At the r²SCAN level, tetragonal W3CuY4Ba8O24 (I4/mmm) shows a bandgap pressure coefficient αP of -64.7 meV/GPa, a calculated change in band gap per unit volumetric strain of 8.72 eV and a hydrostatic bulk modulus of 135 GPa. At the r²SCAN level, tetragonal Ni2ZrMgSb2 (I-42d) shows a bandgap pressure coefficient αP of -0.6 meV/GPa, a calculated change in band gap per unit volumetric strain of 0.07 eV, a calculated direct band gap deformation potential ∂Eg,dir/∂ln V of 0.11 eV and a hydrostatic bulk modulus of 112 GPa. According to r²SCAN, CaAg5F8 (I-4) has a bandgap pressure coefficient αP of 7.8 meV/GPa, a calculated change in band gap per unit volumetric strain of -0.44 eV, a slope of ln(magnetic moment) vs. ln(volume) of 0.06 and a hydrostatic bulk modulus of 56.8 GPa. According to r2SCAN+rVV10, C11H21NO4 (P21) has a bandgap pressure coefficient αP of 183 meV/GPa, a calculated change in band gap per unit volumetric strain of -2.33 eV, a calculated direct band gap deformation potential ∂Eg,dir/∂ln V of -2.43 eV and a hydrostatic bulk modulus of 12.7 GPa. According to r²SCAN, tetragonal CaSF (I4/mmm) has a bandgap pressure coefficient αP of 27.6 meV/GPa, a calculated change in band gap per unit volumetric strain of -1.83 eV, a calculated direct band gap deformation potential ∂Eg,dir/∂ln V of -1.83 eV and a hydrostatic bulk modulus of 66.3 GPa. According to r2SCAN+U, triclinic SnFeF6 (P-1) has a bandgap pressure coefficient αP of -17.6 meV/GPa, a calculated change in band gap per unit volumetric strain of 0.33 eV, a calculated direct band gap deformation potential ∂Eg,dir/∂ln V of 0.33 eV, a slope of ln(magnetic moment) vs. ln(volume) of -0.01 and a hydrostatic bulk modulus of 18.7 GPa. At the r²SCAN level, sternbergite (Fe2AgS3) shows a bandgap pressure coefficient αP of -27.6 meV/GPa, a calculated change in band gap per unit volumetric strain of 0.98 eV, a calculated direct band gap deformation potential ∂Eg,dir/∂ln V of 0.98 eV, a slope of ln(magnetic moment) vs. ln(volume) of 0.29 and a hydrostatic bulk modulus of 35.4 GPa. At the r²SCAN level, hexagonal Ba2H3F18AsB2 (P63/mmc) shows a bandgap pressure coefficient αP of -48.4 meV/GPa, a calculated change in band gap per unit volumetric strain of 1.36 eV, a calculated direct band gap deformation potential ∂Eg,dir/∂ln V of 1.36 eV and a hydrostatic bulk modulus of 28.2 GPa.